Computed values

| crystal | symmetry | theory | theoretical band gap [eV] |
|---|---|---|---|
| PtMgBaO3 | C2/m | DD-PBE0+SOC | 2.67 |
| CaLi2OS | P4/mmm | HSE06 | 4.15 |
| Mo2ZrTaP4 | Amm2 | HSE06 | 0.00 |
| CdZnPt4Sc2 | Cmmm | rMS-RPBEl | 0.00 |